DFT results

| formula | symmetry | functional | volume [Å³ per atom] |
|---|---|---|---|
| HfVW | P4/nmm, tetragonal | AM05 | 16.4 |